Computed values

Na3Os2Sb5 (Pc), no spin; DFT (r2SCAN); formation energy: 0.0 eV/atom
Ba2Cu2Se3 (P21/m); DFT (r2SCAN); net magnetic moment: 0.0 μB/atom
BeIn₂GeSb₄ (I4̄, tetragonal), start: HSE06; G₀W₀@HSE06 with spin-orbit coupling; margin of the class by G0W0: 0.60 eV; inversion energy by G0W0 (negative if inverted): 0.60 eV
Nb₅Tc₃O₂₃ (R3, rhombohedral); DFT (r2SCAN); volume: 15 Å³/atom
Cs₈In₆Si₇O₂₆ (Cm, monoclinic); r2SCANh; net magnetic moment: 0.0 μB/atom
Ra₂Ge (Fm3̄m, cubic); DFT (r2SCAN); theoretical band gap: 0.0 eV
Fe₂Ge₂O₃Cl₈ (P3̄, trigonal); r2SCAN+U+rVV10; formation energy: -1.0 eV/atom
K₂O (potassium oxide) (Fd3̄m, cubic); DFT (r2SCAN); theoretical least direct gap: 0.35 eV
Cr₄Ga₁₇Ge₄ (I4/m, tetragonal); DFT (r2SCAN); density: 6.46 g/cm³; cohesive energy: 3.03 eV/atom; states at Fermi level: 0.40 per eV per atom
YMn2GaZr2N6 (Cm), (010) surface; DFT (r2SCAN); ionization energy: 4.2 eV
Cr2CAs (P63/mmc); DFT-PBEsol (remark: the magnetic order is undecided); largest atomic moment: 0.45 μB; magnetisation: 0.27 T; size of the spin polarisation at Fermi level: 28 %; lead of parallel spins over the best other order: 1 meV per magnetic atom
Ba₃RuO₆ (P2₁/c, monoclinic); DFT (r2SCAN); gain of the lowest order found, collinear or not, over the try's own: 0.0 meV per magnetic atom; gain of a non-collinear order with the crystal held: 0.0 meV per magnetic atom; gain of a non-collinear order over the lowest collinear one: 0.0 meV per magnetic atom; gain of a non-coplanar order over the lowest flat or collinear one: 0.0 meV per magnetic atom; lead of the lowest order, collinear or not, over parallel spins: 1 meV per magnetic atom; magnetisation with spins free to turn: 0.00 T
Cu₃AlO₆ (Pmma, orthorhombic); DFT (r2SCAN); largest atomic moment: 0.54 μB; magnetisation: 0.14 T; size of the spin polarisation at Fermi level: 60 %; lead of parallel spins over the best other order: 7 meV per magnetic atom
Ni₂NbO₅ (P2, monoclinic); r2SCAN+U; volume: 11 Å³/atom
Ti₄FeC₅ (I4/m, tetragonal), double counting: fixed, bands: r2scan, kelvin: 600; r2SCAN+DMFT at 600 K with a fixed double counting; magnetic ions' share of the states at the poorer edge of the gap by DMFT, taken as 0 if there is no gap or a wide band sets it: 0.00 %
Y₂Zn₂TaN₅ (P2₁/m, monoclinic); r2SCAN+rVV10; net magnetic moment: 0.0 μB/atom